Computed values

Within rev-vdW-DF2, the reaction Ru(Me-amd)2(CO)2* → Ru(Me-amd)(CO)2* + Me-amd* on Al-terminated RuAl(100) precovered with 14.9 Al per nm² (1.61 nm² cell, Me-amd: N,N'-dimethylacetamidinate) (remark: this method missed its lab check on clean surfaces' barriers; the surface itself rearranges; the layer is metastable; the clean surface was searched harder than the layer; DFT didn't follow the whole path; it binds differently on the clean surface; the clean surface's value is doubtful) is found to have a ΔΔE_TS (covered − clean, each vs. gas phase) of -0.39 eV. gaseous ZrF4(NH3) (name: amminetetrafluorozirconium) was studied in binary-encounter-Bethe (BEB) theory on G0W0 levels//ωB97X-D3(BJ) (remark: not checked against measurements), where its electron-impact total ionization cross section (TICS) at 15 eV equals 0.186 Å², its electron-impact total ionization cross section (TICS) at 20 eV equals 2.14 Å², its electron-impact total ionization cross section (TICS) at 30 eV equals 5.62 Å², its electron-impact total ionization cross section (TICS) at 50 eV equals 9.34 Å², its electron-impact total ionization cross section (TICS) at 70 eV equals 10.9 Å² and its electron-impact total ionization cross section (TICS) at 100 eV equals 11.6 Å². The band of the wag of CH2 bonded to two C (mixed with the wag of CH2 bonded to C and N; bend of OH bonded to Si; the higher in wavenumber of 2 such; one mode per cell) at the reacting site after the step O-H* + SiMe3(NC4H8) → O-SiMe2(NC4H8)* + CH4 on alpha-cristobalite SiO₂ (101) surface carrying 4.9 × 10¹⁴ single silanols/cm² (simulation cell of 1.6 nm²) was studied in rev-vdW-DF2 (remark: such values missed their lab check in r2SCAN+rVV10; the product may have lower forms), where its vibrational frequency in the harmonic approximation equals 1279 cm-1. Re on Ga's site in wurtzite GaN (space group P63mc) (charge +3, spin 1/2, about Cs symmetry, nucleus: Ga with 4 N at 1.92 to 2.08 Å, 3.28 Å from the atom with the most spin, mean of 2 alike) was studied in DD-PBE0 on HSE06 geometries, where its C_Q(⁶⁹Ga) equals 41.2 MHz and its atomic spin population (Voronoi partitioning) equals 0.011 electrons. An O atom (bonded to 4 In; 3.71 Å from the defect) at an O vacancy (charge +2; the missing O was bonded to 2 In and 1 Ga; nearest metals Ga at 2.1 Å, In at 2.2 Å, In at 2.3 Å, In at 3.2 Å and Zn at 3.3 Å) in amorphous In-Ga-Zn-O (In:Ga:Zn = 3:1:1) was studied in r2SCAN (remark: such values missed their lab check; a learned potential made the glass; includes a lasting rearrangement of the glass), where its ¹⁷O quadrupole coupling C_Q (eQV_zz/h) equals 3.03 MHz and its EFG asymmetry parameter η equals 0.58. Within DD-RSH-CAM, an Ag substitutional on Ga in zinc-blende gallium monophosphide is found to have a ZPL (e⁻ capture at q = -1) of 1.26 eV, a structural relaxation energy after a defect of charge -1 captures an electron of 0.15 eV, a mean phonon energy of the q → q − 1 electron-capture transition with q = -1 of 31 meV, a Huang–Rhys factor (lower bound) for electron capture in the -1 charge state of 4.9, a classical electron capture barrier for charge state -1 of 2.02 eV and a PL peak position for radiative electron capture by the -1 charge state of 1.11 eV. Within DD-r2SCAN, a F substitutional on Te in zinc-blende cadmium(II) telluride (space group #216) (total spin moment of 1 μB in the 0 charge state and 0 μB in the -1 charge state) (remark: one charge is never the lowest (negative U); it has rearranged away from the named sites; such values missed their lab check) is found to have a Franck–Condon relaxation energy in charge state 0 after a vertical transition from charge state -1 of 0.53 eV and a Franck–Condon relaxation energy in charge state -1 after a vertical transition from charge state 0 of 0.74 eV. Within RPBE on rescaled r2SCAN geometries, one oxygen atom introduced into the amorphous Ta₅₀N₃₂O₁₈ structure (ZPE-uncorrected, 1.94, 2.01 and 2.10 Å from nearby tantalum atoms, at the highest TS of one cell's lowest-barrier percolating path) (remark: not checked against measurements; a most stable site has a host atom moved to another place, and a lower one may have been missed; exchange with the host's own atoms wasn't searched, and may be easier; for H in metallic glasses such barriers are mostly above the measured ones; a learned potential made the glass) is found to have a diffusion activation energy of 2.44 eV. Within r2SCAN+rVV10, Hf(NMe2)4 adsorbed on bare amorphous HfO2 (0.84 intact molecules per nm²) (remark: not checked against measurements; one small patch, and a learned potential made the glass) is found to have a binding energy to the surface (negative if bound) of -3.87 eV. Within r2SCAN+rVV10, the band of the bend of CH bonded to two C, Ir and Pt (mixed with the C-C stretch of CH bonded to two C and Pt; C-C stretch of CH2 bonded to C and Ir; the highest in wavenumber of 4 such; one mode per cell) at the reacting site after the step Pt(MeCp)Me3 → C9H15Pt* + H* (Pt(MeCp)Me3 dissociates at a C-H bond of the ring's methyl) on Ir(111) with 0.25 ML of O in fcc hollows, (2×2) (simulation cell of 1.0 nm²) (remark: not checked against measurements; the product may have lower forms) is found to have a surface-normal component of the infrared intensity per cell of 1.4 km/mol. calcium-doped Hf₀.₅Zr₀.₅O₂ in the polar Pca2_1 phase, Ca on 6.25% of cation sites with compensating V_O on 3.12% of O sites (epitaxially strained to the (111) plane of the polar phase at -2% biaxial strain, in its own lowest-energy orientation, single Hf₁₅Zr₁₅Ca₂O₆₂ SQS) was studied in r2SCAN+rVV10, where its effective coordination number of oxygen equals 3.4 and its average bond length of O equals 2.122 Å. Within PBEsol + Kubo-Greenwood, randomly placed interstitial B atoms in Al₃Sc (scandium trialuminide) (space group #221) (N_defects/N_sites = 12.0/100, static ions, directional average) (remark: not checked against measurements) is found to have a residual resistivity ρ_0 of 82.5 micro-ohm cm and a ratio of residual resistivity ρ_0 to defect content of 6.9 μΩ cm per % of sites.